First-principles data

Q: What does HSE06 give for lanthanum incorporated on the hafnium sublattice adjacent to tantalum incorporated on the hafnium sublattice (La(Hf)–Ta(Hf)) in ferroelectric orthorhombic HfO2 (charge -1, spin 1/2, about C1 symmetry, nucleus: Hf with 7 O at 2.03 to 2.27 Å, 3.43 Å from the atom with the most spin) (remark: hardly checked against measurements for such a metal; the electron may be partly the host's own; the isotropic part lacks core polarization)?
A: The ¹⁷⁷Hf principal hyperfine coupling constant (smallest in magnitude) is 5.56 MHz, the hafnium-177 hyperfine interaction tensor eigenvalue with the middle absolute value is 5.88 MHz and the largest-magnitude principal value of the ¹⁷⁷Hf hyperfine tensor is 6.36 MHz.